Simulation summary

Si-I, Rh_i center, minimum-energy configuration at every charge state / DFT-HSE06 / lowest principal value of the elastic dipole (positive if it expands the crystal) (charge -1, Fermi level at the valence band top) 2.4 eV / middle principal value of the elastic dipole (positive if it expands the crystal) (charge -1, Fermi level at the valence band top) 3.6 eV / highest principal value of the elastic dipole (positive if it expands the crystal) (charge -1, Fermi level at the valence band top) 3.6 eV
Y adatom on a free-standing 1H-WS2 monolayer with a V_S2 column vacancy (top and bottom S of the same column missing), at its adsorption site / r²SCAN+rVV10 / Bader charge of Y 1.55 e / Hirshfeld moment of Y 0.30 μB / net spin moment 1 μB / shortest Y-W distance 2.87 Å / shortest Y-S distance 2.98 Å
gas-phase reaction SiH3(dmae) → SiH3 + dmae, dmae: 2-dimethylaminoethoxo / PBE0-D3(BJ) / Si-O distance to the leaving ligand in the reactant 1.655 Å / Si-N distance to the leaving ligand in the reactant 2.662 Å / total Wiberg-Mayer bond order to the leaving ligand 0.88 / relaxed force constant of the bond that breaks 407 N/m / Bader charge on the leaving ligand in the reactant -0.79 e / electronic dissociation energy to unrelaxed fragments 478 kJ/mol
clean TiN(100) surface, ordered monolayer of the thiol C6H6S (R-SH → RS* + ½ H2, R = phenyl), surface density 4.48 molecules per nm², 2 in each cell / rev-vdW-DF2 (remark: this kind of calculation missed its lab check; such changes were mostly too negative) / change in work function on coating 0.59 eV
gas-phase dissociative ionization e⁻ + ZnMe(GeH3) → ZnMe⁺ + GeH3 + 2 e⁻ / B2GP-PLYP-D3(BJ)//ωB97X-D3(BJ) (remark: not checked against measurements) / thermochemical threshold energy at 0 K 10.15 eV
the gas-phase dissociation Si(OH)(OMe)2⁺ → Si(OMe)2 + OH⁺ / ωB97M-V//ωB97X-D3(BJ) (remark: not checked against measurements) / dissociation energy at 0 K 10.03 eV
Ruddlesden-Popper Sr3Ti2O7 with 2 Ba for Sr in 2 formula units, lowest arrangement found, stress-free, space group I4/mmm, the ideal Ruddlesden-Popper cell's axes a ≤ b / DFT-PBEsol (remark: the same calculation in r2SCAN+rVV10 missed its lab check) / soft-mode frequency along a 71 cm-1 / soft-mode frequency along b 71 cm-1 / soft-mode frequency along c 200 cm-1 / soft-mode share of the ionic permittivity along a 0.50 / soft-mode share of the ionic permittivity along b 0.50 / soft-mode share of the ionic permittivity along c 0.29
bixbyite Y2O3, Sr_Y center, 8a site, 6-fold coordinated by O, average neighbour distance 2.28 Å, at the chemical potentials giving the lowest formation energy, μ_Sr = -4.89 eV and μ_Y = -8.04 eV referenced to the elements / r²SCAN with HSE06 band edges + a polaron self-interaction correction (remark: not checked against measurements) / formation energy with Fermi level at valence band top (charge 0) 1.71 eV